First-principles data

According to DD-PBE0 on HSE06 geometries, Si_Zn–Ag_Zn in zincite (zinc monoxide) (charge +2, spin 1/2, about C1 symmetry, nucleus: Si with 4 O at 1.63 to 1.67 Å, part of the defect, 3.59 Å from the atom with the most spin) has a net spin on the atom (in its Voronoi cell) of 0.000 electrons.

According to HSE06 + transition-state theory with r2SCAN prefactors, interstitial H in amorphous In-Zn oxide (In:Zn = 2:1) (mean over sites) (remark: a learned potential made the glass; not checked against measurements; leaves out hops that are too fast for the theory, which lowers the mean) has a log10 of the lowest-barrier hop's rate per second (charge +1, the proton moves to another O, at 400 °C) of 8.1.

At the PW6B95-D3(BJ)//ωB97X-D3(BJ) level, the gas-phase Rh(CH3)F5···Al(CH3)3 adduct formed prior to ligand exchange to Rh(CH3)2F4 and Al(CH3)2F (quartet spin state) (remark: not checked against measurements; a species has a lower, rearranged form; a species is a high-lying quartet, not what would really form) shows an enthalpy at 298 K relative to the separated reactants of -391.6 kJ/mol.

According to optB88-vdW//rev-vdW-DF2, the dissociation of adsorbed CH3OH into CH2OH* and H* on Ir(211) bearing 1.6 hexafluoroacetylacetonate per nm² (1.82 nm² cell, hfac: hexafluoroacetylacetonate) (remark: the same calculation in rev-vdW-DF2 missed its lab check on clean surfaces' barriers; the clean surface's cell may differ in width) has an energy of the transition state less that on the clean surface, both relative to the gas of -0.47 eV.

According to HSE06 hybrid DFT, Bi on Al's site in Al8SbAs7 (F-43m) (an ordered alloy, on the 16e site with 4 As neighbours at a mean 2.48 Å) (remark: a charge may not be stable) has a highest stable charge of 2 e.

At the r2SCAN+rVV10//rev-vdW-DF2 level, the reaction Co(CH2CHCH)(CO)3* → Co(CO)3* + CH2CHCH* on Co/Si-terminated CoSi2(110) (remark: this method puts whole depositions too far uphill) shows a reaction energy (each species adsorbed separately) of -1.25 eV.

According to ωB97X-D3(BJ), the gas-phase ligand exchange SiH(N(CH3)2)3 + Zn(C2H5)2 → SiH(CH2CH3)(N(CH3)2)2 + Zn(N(CH3)2)(C2H5) has a Si-N distance (reacting bond in the first reactant) of 1.72 Å, a Si-N Mayer bond order (reacting bond in the first reactant) of 1.14, a Hirshfeld charge on the Si in the first reactant of 0.41 e, a Zn-C distance (reacting bond in the second reactant) of 1.96 Å, a Zn-C Mayer bond order (reacting bond in the second reactant) of 0.97 and a Hirshfeld charge on the Zn in the second reactant of 0.48 e.

At the HSE06 hybrid DFT level, the point defect Ag_i in alpha-aluminum(III) oxide (charge-state-specific ground-state geometry) (remark: the same atoms are lower as another defect; not checked against measurements) shows a transition level above valence band (+3/+2) of 1.02 eV, a pressure coefficient of the transition level's height above the valence band (+3/+2) of -11 meV/GPa and a pressure coefficient of the transition level's depth below the conduction band (+3/+2) of 62 meV/GPa.

At the PBEsol ΔSCF on r2SCAN geometries level, F_C–Al_Si in 4H-carborundum (4H polytype, charge +2, on the C site with 4 Si at 1.89 Å and the Si site with 4 C at 1.89 to 1.90 Å, atom: C with 3 Si at 1.85 to 1.88 Å and 1 Al at 1.93 Å, 1.9 Å from the defect) (remark: such values missed their lab check) shows a core-level C 1s binding-energy shift (relative to the same site in the perfect crystal) of 0.24 eV and a core-level C 1s binding-energy shift (relative to the mean over C's sites in the perfect crystal) of 0.26 eV.

At the ωB97M-V/C-PCM//B3LYP-D4 level, the B-O bond-breaking step in the etching of borosilicate glass by aqueous H3PO4 + H3O⁺ (cluster model BF2-OSi(OH)3) (with 3 extra water molecules treated explicitly, 1 mol L⁻¹ preassembled etchant, via an associative pathway) (remark: this method missed its lab check) shows a Gibbs energy of the reactant complex relative to the separated reactants (25 °C) of 23.2 kJ/mol, a Gibbs energy of the first transition state relative to the separated reactants (B-O forms and H transfer, 25 °C) of 36.8 kJ/mol, a Gibbs energy of the first intermediate relative to the separated reactants (adduct, 25 °C) of 5.1 kJ/mol, a Gibbs energy of the second transition state relative to the separated reactants (H transfer, 25 °C) of 27.5 kJ/mol, a Gibbs energy of the second intermediate relative to the separated reactants (adduct, 25 °C) of 12.8 kJ/mol and a Gibbs energy of the third transition state relative to the separated reactants (B-O breaks, 25 °C) of 47.4 kJ/mol.

According to spin-polarized r2SCAN+rVV10 on geometries relaxed without spin, a zero-bias junction of FE Hf0.5Zr0.5O2(001) (Pca2_1) with O-terminated RuO2(100) on both sides (8 cation planes thick, ordered alloy, rutile RuO2 strained to fit the film, abrupt single-domain model, polarization counted from cubic fluorite, with 1 O removed for each outermost cation at its top interface, at the top electrode) (remark: the same calculation in r2SCAN+rVV10 missed its lab check; an electrode reconstructed; sensitive to spin; includes any change in the interface's bonding) has a change in the electron barrier on polarization switching (pointing away from the electrode minus toward it) of -0.15 eV.

At the HSE06 hybrid DFT level, Y on Hf's site next to interstitial H in HfSiO4 (I41/amd) (charge -1, spin 1/2, about C1 symmetry, nucleus: H with 2 Si at 1.87 to 1.97 Å, 4 O at 1.90 to 2.11 Å and 1 Y at 2.71 Å, part of the defect and with the most spin) (remark: this charge is never the stable one) shows an isotropic ¹H hyperfine coupling a of 1233 MHz, an axial ¹H hyperfine coupling b (A∥ = a + 2b) of -4.40 MHz, a net spin on the atom (in its Voronoi cell) of 0.597 electrons, a net s spin on the atom (in its PAW sphere) of 0.322 electrons and a net p spin on the atom (in its PAW sphere) of 0.002 electrons.